{"formula": "Zn₂Cu₆Pd", "sg": "Immm", "xc": "r²SCAN", "mean atoms-in-molecules (AIM) basin volume for Pd [Å³]": 15.4, "mean atoms-in-molecules (AIM) basin volume for Cu [Å³]": 11.9, "mean atoms-in-molecules (AIM) basin volume for Zn [Å³]": 12.0}
{"formula": "AlPtZr", "sg": "P6̄2m", "xc": "r²SCAN", "reflectance dip wavelength [nm]": 550, "reflectance at the dip [%]": 52}
{"formula": "AcLa₂K₃S₆", "sg": "C2/m", "xc": "r2SCAN+rVV10", "electron occupation of the 5f subshell per actinium atom": 0.5, "band center ε_5f − E_VBM of occupied Ac states [eV]": -1.68, "electron occupation of the 3p subshell per sulfur atom": 4.9, "band center ε_3p − E_VBM of occupied S states [eV]": -0.88}
{"formula": "In₃Ti₄Zr", "sg": "P4/mmm", "xc": "r²SCAN", "nearest-neighbour spacing d(In–In) [angstrom]": 2.97, "nearest-neighbour spacing d(Ti–Ti) [angstrom]": 2.97, "closest Zr–In contact distance [angstrom]": 2.97}
{"formula": "CaMgGa", "sg": "Pnma", "xc": "r²SCAN", "reflectance dip wavelength [nm]": 480, "reflectance at the dip [%]": 56}
{"formula": "CeCa₂S₄", "sg": "Pbam", "xc": "r²SCAN", "closest Ce–S contact distance [angstrom]": 2.68, "closest Ca–S contact distance [angstrom]": 2.86}
{"formula": "Hg₂Rb₃Cl₂F₅", "sg": "I4/mmm", "xc": "r2SCAN shifted to the HSE06 gap", "photon energy hν at the 1 per micron onset of direct absorption [eV]": 4.36, "computed absorption threshold measured from the band-gap energy [eV]": 1.36, "photon energy hν at the 10 per micron onset of direct absorption [eV]": 4.77, "direct absorption coefficient at 589 nm [per μm]": 0.00, "theoretical maximum power conversion efficiency of a 0.5 μm thick solar cell from direct absorption [%]": 0.0}
{"formula": "In₃Au₂AgYCa₂", "sg": "Amm2", "xc": "r²SCAN", "reflectance dip wavelength [nm]": 470, "reflectance at the dip [%]": 49}